{"formula": "Ag2BaO4Sr", "sg": "I4/mmm, no. 139", "xc": "DFT (r2SCAN)", "400–700 nm absorption cross section per volume of a sphere in water in the small-particle limit [μm²/μm³]": 27, "700–1350 nm absorption cross section per volume of a sphere in water in the small-particle limit [μm²/μm³]": 14}
{"formula": "Y2Ir3Zn", "sg": "R-3m", "xc": "DFT (r2SCAN)", "400–700 nm absorption cross section per volume of a sphere in water in the small-particle limit [μm²/μm³]": 14, "700–1350 nm absorption cross section per volume of a sphere in water in the small-particle limit [μm²/μm³]": 4.6}
{"formula": "Au3ScY2", "sg": "P4/mmm, no. 123", "xc": "DFT (r2SCAN)", "400–700 nm absorption cross section per volume of a sphere in water in the small-particle limit [μm²/μm³]": 28, "700–1350 nm absorption cross section per volume of a sphere in water in the small-particle limit [μm²/μm³]": 7.2}
{"formula": "CoLa3Sb", "sg": "Pm-3m, no. 221", "xc": "r2SCAN+rVV10", "400–700 nm absorption cross section per volume of a sphere in water in the small-particle limit [μm²/μm³]": 14, "700–1350 nm absorption cross section per volume of a sphere in water in the small-particle limit [μm²/μm³]": 8.0}
{"formula": "MoTa3", "sg": "Immm, no. 71", "xc": "DFT (r2SCAN)", "400–700 nm absorption cross section per volume of a sphere in water in the small-particle limit [μm²/μm³]": 13, "700–1350 nm absorption cross section per volume of a sphere in water in the small-particle limit [μm²/μm³]": 4.6}
{"formula": "N4PdTi6", "sg": "Cmcm, no. 63", "xc": "DFT (r2SCAN)", "400–700 nm absorption cross section per volume of a sphere in water in the small-particle limit [μm²/μm³]": 19, "700–1350 nm absorption cross section per volume of a sphere in water in the small-particle limit [μm²/μm³]": 5.1}
{"formula": "Ge2LuTc4", "sg": "Cmmm, no. 65", "xc": "DFT (r2SCAN)", "400–700 nm absorption cross section per volume of a sphere in water in the small-particle limit [μm²/μm³]": 6.9, "700–1350 nm absorption cross section per volume of a sphere in water in the small-particle limit [μm²/μm³]": 4.7}
{"formula": "CoSc5Zn4", "sg": "P4/mmm, no. 123", "xc": "DFT (r2SCAN)", "400–700 nm absorption cross section per volume of a sphere in water in the small-particle limit [μm²/μm³]": 16, "700–1350 nm absorption cross section per volume of a sphere in water in the small-particle limit [μm²/μm³]": 8.9}
{"formula": "AuCr4S8", "sg": "F-43m, no. 216", "xc": "DFT (r2SCAN)", "400–700 nm absorption cross section per volume of a sphere in water in the small-particle limit [μm²/μm³]": 10, "700–1350 nm absorption cross section per volume of a sphere in water in the small-particle limit [μm²/μm³]": 13}
{"formula": "Au2Ca5In", "sg": "I4/mcm, no. 140", "xc": "DFT (r2SCAN)", "400–700 nm absorption cross section per volume of a sphere in water in the small-particle limit [μm²/μm³]": 46, "700–1350 nm absorption cross section per volume of a sphere in water in the small-particle limit [μm²/μm³]": 5.9}
{"formula": "Fe3Mo4", "sg": "P6/mmm, no. 191", "xc": "DFT (r2SCAN)", "400–700 nm absorption cross section per volume of a sphere in water in the small-particle limit [μm²/μm³]": 10, "700–1350 nm absorption cross section per volume of a sphere in water in the small-particle limit [μm²/μm³]": 2.8}
{"formula": "Au2Pd6Sb", "sg": "C2/m, no. 12", "xc": "DFT (r2SCAN)", "400–700 nm absorption cross section per volume of a sphere in water in the small-particle limit [μm²/μm³]": 19, "700–1350 nm absorption cross section per volume of a sphere in water in the small-particle limit [μm²/μm³]": 3.8}
{"formula": "La4RhSi", "sg": "C2/c, no. 15", "xc": "DFT (r2SCAN)", "400–700 nm absorption cross section per volume of a sphere in water in the small-particle limit [μm²/μm³]": 16, "700–1350 nm absorption cross section per volume of a sphere in water in the small-particle limit [μm²/μm³]": 5.2}
{"formula": "Y2ScAgN", "sg": "P4/mmm", "xc": "DFT (r2SCAN)", "400–700 nm absorption cross section per volume of a sphere in water in the small-particle limit [μm²/μm³]": 18, "700–1350 nm absorption cross section per volume of a sphere in water in the small-particle limit [μm²/μm³]": 8.9}
{"formula": "CaGa2Pt2Zr", "sg": "P-3m1, no. 164", "xc": "DFT (r2SCAN)", "400–700 nm absorption cross section per volume of a sphere in water in the small-particle limit [μm²/μm³]": 15, "700–1350 nm absorption cross section per volume of a sphere in water in the small-particle limit [μm²/μm³]": 8.3}
{"formula": "Pd9Sn2Ti", "sg": "P4/mmm, no. 123", "xc": "DFT (r2SCAN)", "400–700 nm absorption cross section per volume of a sphere in water in the small-particle limit [μm²/μm³]": 11, "700–1350 nm absorption cross section per volume of a sphere in water in the small-particle limit [μm²/μm³]": 2.8}
{"formula": "Ni2PtRu", "sg": "P4/mmm, no. 123", "xc": "DFT (r2SCAN)", "400–700 nm absorption cross section per volume of a sphere in water in the small-particle limit [μm²/μm³]": 8.7, "700–1350 nm absorption cross section per volume of a sphere in water in the small-particle limit [μm²/μm³]": 1.7}
{"formula": "CaGaP", "sg": "Pnma, no. 62", "xc": "DFT (r2SCAN)", "400–700 nm absorption cross section per volume of a sphere in water in the small-particle limit [μm²/μm³]": 7.8, "700–1350 nm absorption cross section per volume of a sphere in water in the small-particle limit [μm²/μm³]": 4.6}
{"formula": "AuSb3Zr2", "sg": "P-4m2, no. 115", "xc": "DFT (r2SCAN)", "400–700 nm absorption cross section per volume of a sphere in water in the small-particle limit [μm²/μm³]": 12, "700–1350 nm absorption cross section per volume of a sphere in water in the small-particle limit [μm²/μm³]": 5.6}
{"formula": "AuGe2Y2", "sg": "P4/mbm, no. 127", "xc": "DFT (r2SCAN)", "400–700 nm absorption cross section per volume of a sphere in water in the small-particle limit [μm²/μm³]": 14, "700–1350 nm absorption cross section per volume of a sphere in water in the small-particle limit [μm²/μm³]": 5.6}
{"formula": "La6AsP2Se3", "sg": "C2/m", "xc": "r2SCAN+rVV10", "400–700 nm absorption cross section per volume of a sphere in water in the small-particle limit [μm²/μm³]": 8.4, "700–1350 nm absorption cross section per volume of a sphere in water in the small-particle limit [μm²/μm³]": 23}
{"formula": "Ag2AlLa4Zn", "sg": "R-3m, no. 166", "xc": "DFT (r2SCAN)", "400–700 nm absorption cross section per volume of a sphere in water in the small-particle limit [μm²/μm³]": 22, "700–1350 nm absorption cross section per volume of a sphere in water in the small-particle limit [μm²/μm³]": 6.0}
{"formula": "Sc3CuAu2Zn3", "sg": "P-62m", "xc": "DFT (r2SCAN)", "400–700 nm absorption cross section per volume of a sphere in water in the small-particle limit [μm²/μm³]": 20, "700–1350 nm absorption cross section per volume of a sphere in water in the small-particle limit [μm²/μm³]": 5.5}
{"formula": "Au6ScZn5", "sg": "Cmmm, no. 65", "xc": "DFT (r2SCAN)", "400–700 nm absorption cross section per volume of a sphere in water in the small-particle limit [μm²/μm³]": 13, "700–1350 nm absorption cross section per volume of a sphere in water in the small-particle limit [μm²/μm³]": 2.8}
{"formula": "Mg3Rh4Zr", "sg": "R-3m, no. 166", "xc": "DFT (r2SCAN)", "400–700 nm absorption cross section per volume of a sphere in water in the small-particle limit [μm²/μm³]": 18, "700–1350 nm absorption cross section per volume of a sphere in water in the small-particle limit [μm²/μm³]": 5.9}
{"formula": "Th3P4-type La3Te4", "xc": "r2SCAN+rVV10", "400–700 nm absorption cross section per volume of a sphere in water in the small-particle limit [μm²/μm³]": 5.5, "700–1350 nm absorption cross section per volume of a sphere in water in the small-particle limit [μm²/μm³]": 5.4}
{"formula": "Rh6Zn5Ge", "sg": "Cmmm", "xc": "DFT (r2SCAN)", "400–700 nm absorption cross section per volume of a sphere in water in the small-particle limit [μm²/μm³]": 17, "700–1350 nm absorption cross section per volume of a sphere in water in the small-particle limit [μm²/μm³]": 8.1}
{"formula": "Pt2TaZn2", "sg": "Cmmm, no. 65", "xc": "DFT (r2SCAN)", "400–700 nm absorption cross section per volume of a sphere in water in the small-particle limit [μm²/μm³]": 17, "700–1350 nm absorption cross section per volume of a sphere in water in the small-particle limit [μm²/μm³]": 4.8}
{"formula": "Ti2Cr3Si", "sg": "P63/mmc", "xc": "DFT (r2SCAN)", "400–700 nm absorption cross section per volume of a sphere in water in the small-particle limit [μm²/μm³]": 11, "700–1350 nm absorption cross section per volume of a sphere in water in the small-particle limit [μm²/μm³]": 3.4}
{"formula": "CuIr2Rh9", "sg": "P4/mmm, no. 123", "xc": "DFT (r2SCAN)", "400–700 nm absorption cross section per volume of a sphere in water in the small-particle limit [μm²/μm³]": 6.9, "700–1350 nm absorption cross section per volume of a sphere in water in the small-particle limit [μm²/μm³]": 1.5}
{"formula": "B2 OsTi", "xc": "DFT (r2SCAN)", "400–700 nm absorption cross section per volume of a sphere in water in the small-particle limit [μm²/μm³]": 5.1, "700–1350 nm absorption cross section per volume of a sphere in water in the small-particle limit [μm²/μm³]": 1.4}
{"formula": "Ga2ScThZn2", "sg": "P-3m1, no. 164", "xc": "DFT (r2SCAN)", "400–700 nm absorption cross section per volume of a sphere in water in the small-particle limit [μm²/μm³]": 15, "700–1350 nm absorption cross section per volume of a sphere in water in the small-particle limit [μm²/μm³]": 4.9}